DFT results

We ran r2SCAN meta-GGA on Al2GeS (I-42d) and found that its V/N is 21.9 A^3/atom.
We ran r2SCAN meta-GGA on Zr<sub>2</sub>TiCu (No. 123) (+3% biaxial strain in the (100) plane) and found that its lowest q = 0 optical phonon frequency ν<sub>opt</sub> (minus sign if imaginary) is 106.6 cm-1.
We ran HSE06 hybrid DFT on YRhAl5 (P4/mmm) and found that its calculated electronic band gap is 0.00 eV.
When CuAgGaBO<sub>4</sub> (No. 82) is calculated with r2SCAN meta-GGA, the density of electronic states g(E) within roughly 0.4 eV on either side of the Fermi level is 0.414 states/eV per atom and the highest Gamma-point phonon wavenumber of the calculated cell is 862.7 cm-1.
We ran r2SCAN meta-GGA on Ru<sub>3</sub>Ni (No. 25) and found that its e-ph coupling constant is 0.473 and its mean free path of electrons at 300 K is 4.750 nm.
We ran r2SCAN meta-GGA on LiSeSbS (No. 6) (remark: without LO-TO splitting) and found that its top zone-centre optical mode is 354 cm-1.
When Ga2AlP2As (Imm2) (+1% biaxial strain in the (010) plane) is calculated with DFT (PBEsol), the strain energy is 2.081 meV/atom and the direction-averaged in-plane stress σ<sub>ip</sub> (positive for tension) is 1.673 GPa.
When AlB3N4 (P-4m2) (at 6 GPa) is calculated with HSE06+BSE, the BSE refractive index at 589 nm is 2.153.
We ran mTASK on Na<sub>2</sub>MnSnI<sub>6</sub> (No. 146) and found that its maximum atom-resolved spin moment is 4.636 μB.
When BaMnCoP2 (I-4m2) is calculated with MS0 (remark: doubtful: a missing or small moment may come from starting with too little spin, or none), the density of electronic states g(E) within roughly 0.4 eV on either side of the Fermi level is 0.608 states/eV per atom.
When Cs<sub>2</sub>HfCl<sub>4</sub>Br<sub>2</sub> (No. 139) is calculated with DFT (PBEsol), the ε(0) is 7.2.
When TiIrCoGe (No. 119) (+2% uniaxial strain along [001]) is calculated with DFT-LDA, the V/N is 13.0 A^3/atom.
We ran r2SCAN meta-GGA on Sn<sub>4</sub>GeTe<sub>5</sub> (No. 79) (+3.38% shear strain between [100] and [001]) and found that its lowest q = 0 optical phonon frequency ν<sub>opt</sub> (minus sign if imaginary) is 34.93 cm-1.
When BaCuBi (No. 187) is calculated with DFT-LDA, the Debye characteristic temperature from elastic data is 204.0 K.
We ran M06-SX on monoclinic NiP<sub>2</sub> (No. 15) (-1.5% biaxial strain in the (010) plane) and found that its calculated electronic band gap is 1.20 eV. In experiments on unstrained NiP2 (C2/c), the optical gap is 0.73 eV (298 K).
We ran r2SCAN meta-GGA on Na2Se (P-3m1) and found that its lowest q = 0 optical phonon frequency ν<sub>opt</sub> (minus sign if imaginary) is 97.14 cm-1.
When In<sub>3</sub>GaSb<sub>2</sub> (No. 164) is calculated with r2SCAN meta-GGA, the theoretical density is 6.959 g cm⁻³, the mean NN distance is 3.117 angstrom, the lattice parameter along the a axis is 5.309 angstrom, the cell length c is 6.429 angstrom, the mean separation ⟨d⟩ between indium and its 11 closest neighbors is 3.349 angstrom and the mean separation ⟨d⟩ between gallium and its 11 closest neighbors is 3.390 angstrom.
When AgCd<sub>2</sub>AlTe<sub>4</sub> (No. 121) (+1.5% biaxial strain in the (001) plane) is calculated with DFT-LDA, the V/N is 30.9 A^3/atom.
We ran PBEsol+D3(BJ) on Ca<sub>2</sub>SSe (No. 123) and found that its calculated lowest direct bandgap is 2.108 eV.
When CdZnSSe (No. 156) is calculated with Stillinger-Weber (force field) (remark: without LO-TO splitting), the top zone-centre optical mode is 426 cm-1.
We ran HSE06 hybrid DFT on Mg<sub>2</sub>Rh<sub>2</sub>P (No. 127) and found that its V/N is 15.6 A^3/atom.
We ran DFT (PBEsol) on KRbCu2ZrTe4 (P2) and found that its average electron effective mass is 0.54 m₀.
We ran DFT (PBEsol) on MgY<sub>4</sub>Se<sub>7</sub> (No. 8) and found that its B<sub>0</sub> is 66 GPa.
When AlAsSiS (No. 156) (on the lattice of AlPSiS) is calculated with r²SCAN0, the calculated electronic band gap is 2.39 eV.
We ran mBEEF on LiYS2 (I41/amd) (-0.8% biaxial strain in the (001) plane) and found that its calculated electronic band gap is 2.81 eV.
When Cd<sub>5</sub>SSe<sub>3</sub>Te (No. 160) (+1.2% uniaxial strain along [11-20]) is calculated with Stillinger-Weber (force field), the V/N is 28.4 A^3/atom.
We ran PET-MAD-S 1.6 (machine-learned potential) on IrAlCu6 (P4/mmm) and found that its B<sub>0</sub> is 156 GPa.
When corundum-type Ga<sub>2</sub>O<sub>3</sub> is calculated with r2SCAN meta-GGA, the ΔE relative to C2/m is 17.78 meV/atom.
We ran PET-OMat-S (machine-learned potential) on Cu2ZnGeTe4 (I-4) (+0.5% biaxial strain in the (110) plane) (remark: without LO-TO splitting) and found that its top zone-centre optical mode is 201 cm-1.
We ran vdW-DF2 on In4BiSb3 (P-43m) (+2.4% uniaxial strain along [001]) and found that its calculated electronic band gap is 0.00 eV.
When ZnIn<sub>3</sub>PTe<sub>3</sub>Se (No. 1) is calculated with DFT-LDA (remark: doubtful: it includes the strain energy of another functional's geometry), the enthalpy of mixing ΔH<sub>mix</sub> from the P1 end members ZnIn<sub>3</sub>PTe<sub>4</sub> and ZnIn<sub>3</sub>PSe<sub>4</sub> is 4.142 meV/atom.
We ran r2SCAN meta-GGA on InMnSn (P4/nmm) and found that its magnetic moment per atom is 1.23 Bohr magnetons per atom.